GaAl2BP4 in R3m, (0001)-plane biaxial strain: +2.4% by r2SCAN => V/N 19.0 Å^3/atom
ordered CdS0.75Se0.125Te0.125 in R3m by PET-OMat-S (machine-learned potential) => heat of formation -0.60 eV per atom
AuMn2Zn in I-4m2 by r2SCAN (remark: not the ground state) => lowest q = 0 optical phonon frequency ν_opt (minus sign if imaginary) 112.2 1/cm
MgHfF6 in C2/m by r²SCAN+D3(BJ)-ATM => effective mass of electrons 0.60 m_e
CsClF6 in R-3, ε_biax = +1.6% in the (0001) plane, all other strains zero by optB88-vdW => energy relative to the unstrained structure 0.291 meV atom⁻¹, avg. in-plane stress (+ = tension) 0.694 GPa
CrMn2Ni in P4/mmm, +1.5% axial strain in the [100] direction by r2SCAN (remark: doubtful) => V/N 13.1 Å^3/atom
Ni8Li3Cu in P-3m1 by PET-OMat-S (machine-learned potential) => heat of formation -0.01 eV per atom
CdHgTe2 in I-42d by LDA => V/N 32.9 Å^3/atom
Rh2Ga2Sn in P-3m1 by r2SCAN => V/N 16.9 Å^3/atom
silver in Fm-3m, (111)-plane biaxial strain: +3% by HSE06 => calculated band gap E_g 0.00 eV; vs expt.: unstrained Ag (Fm-3m): band gap 0 eV (a metal, no gap)
V3IrPt2 in C2/m by PBEsol (remark: without LO-TO splitting) => maximum zone-center phonon frequency (no LO-TO splitting) 260 1/cm
Ba4SrAu2S4O4 in Immm by PBEsol (remark: doubtful: the cell and its end members may not have kept one structure) => energy relative to the composition-weighted average of Ba4SrAu2O8 and Ba4SrAu2S8 in their I4/mmm forms 118.4 meV atom⁻¹